First-principles data

formula  space group  system  method  remark  result
3C-SiC  F-43m  La replacing Si (La_Si), charge -1, no free-carrier scattering, 1e20 defects/cm³  PBEsol (partly with r²SCAN force constants) + T-matrix and Boltzmann transport  the same calculation in r2SCAN missed its lab check on dopants that give free carriers; the defect's scattering is probably a little low; may not be converged in the phonon mesh; from a small supercell, whose images affect the defect strongly  phonon thermal conductivity k_ph at 300 K for a Casimir length of 20 nm 29.4 W/m·K; phonon thermal conductivity k_ph at 300 K for a Casimir length of 100 nm 63.5 W/m·K; phonon thermal conductivity k_ph at 300 K for a Casimir length of 1000 nm 95.9 W/m·K
RuSi  Pm-3m  free-standing 0.82 nm thick (110) film, 4 atomic layers, 300 K, current along [001]  r²SCAN  not checked against measurements  ballistic conductance per unit width at E − E_F = -0.2 eV 8.05 G₀/nm; ballistic conductance per unit width at E − E_F = -0.1 eV 8.29 G₀/nm; ballistic conductance per unit width at E − E_F = +0.1 eV 8.54 G₀/nm; ballistic conductance per unit width at E − E_F = +0.2 eV 8.27 G₀/nm